crystal & system & functional & shortest interfacial O–Mo bond, adsorbate O to surface Mo [Å] & d(O–C) in the adsorbate [Å] & d(C–H) in the adsorbate [Å] \\
\hline
HCOO adsorbed on Mo(110) with a precoverage of 7.1 CO nm⁻² & surface cell area 1.12 nm² & rev-vdW-DF2 & 2.08 & 1.27 & 1.10 \\